First-principles data

Crystal  Symmetry  Theory  Result
NbRh2Pt6  C2/m  r2SCAN  Js 0.088 T; DOS spin polarization at EF -2 %
ordered Zr0.5Ti0.5Ga3  P4/mmm  r2SCAN  average volume per atom 16 Å^3/atom
PrOs2Si2  I4/mmm  r2SCAN  optical dielectric constant (real part, 633 nm) 2.9; imaginary part of the dielectric constant at a wavelength of 633 nm 10
Y6NiRu  Pmc21  r2SCAN  average atomic basin volume of yttrium from Bader analysis 23.4 Å3; average atomic basin volume of nickel from Bader analysis 34.6 Å3; average atomic basin volume of ruthenium from Bader analysis 39.6 Å3